r2SCAN meta-GGA run on Zn2GaO2N in P63mc, (21-30) surface finished: surface energy γ = 1.47 J/m2
r2SCAN meta-GGA run on CaLaNa₆Te₂ in P4/nmm, (1 1 0) surface finished: surface energy γ = 0.30 J/m2